- Al18AsN17 in #122: HSE06 calculated band gap Eg 3.21 eV
- SrFe2OS2 in Pmmn: r2SCAN+rVV10 m*_DOS,e 6.80 m_0, valence-band DOS effective mass 10.09 m_0, minimum energy separation to the next conduction band for states near the CBM 0.00 eV, effective electron mass mn* in the direction of lowest mass 4.07 m_0, m*e along the heaviest axis 14.8 m_0, energy separation between the CBM and the opposite-spin conduction band edge 0.00 eV
- GaPd5As in #123: r²SCAN atomic volume 15.4 Å³/atom
- Be2CdS3 in #36, P(S) center: the study of a defect (r2SCAN+rVV10, against HSE06's band edges, with one trapped carrier's self-interaction removed) E_f(defect) at EF = (EV + EC)/2 for the most favorable chemical potentials 0.78 eV
- ZnAg2O4 in #70: r²SCAN incompressibility 91 GPa
- Ti5CuAl3 in P63/mcm: r²SCAN total magnetic moment per atom 0.00 Bohr magnetons per atom
- L21 TiFe2Ge: r²SCAN density 8.18 g cm⁻³, cohesive energy (E_coh) 4.76 eV per atom
- Be2SrP2 in #139: r2SCAN+rVV10 density 3.33 g cm⁻³, ΔE vs. competing phases -126 meV/atom, cohesive energy (E_coh) 4.21 eV per atom